DFT results

pristine Co(0001), surface Co atom (bonded to H and 9 Co, and to Ge of the adsorbate; 0.1 Å above the adsorbate-free surface's top heavy atom; one of 3 alike) beside reacted GeH4 (split into GeH (on Co) and 3 × H (on Co)), 1.19 nm⁻² coverage | r2SCAN on r2SCAN+rVV10 geometries (remark: other products may be lower) | ground-state QTAIM charge of Co -0.01 e | final-state Bader charge of Co, including the core-hole charge -0.10 e | local spin moment ms(Co) in the ground state 1.53 Bohr magnetons | Co local magnetic moment (spin part, with core hole) 0.19 Bohr magnetons
(111)-oriented CoSi2 with a bare surface ending in the atomic planes Si, Co, Si, surface Co atom (bonded to 7 Si, and to Hf of the adsorbate; 0.6 Å below the adsorbate-free surface's top heavy atom; one of 3 alike) beside intact adsorbed Hf(NMe2)4, 0.91 nm⁻² coverage | r2SCAN on r2SCAN+rVV10 geometries | ground-state QTAIM charge of Co -1.14 e | final-state Bader charge of Co, including the core-hole charge -0.86 e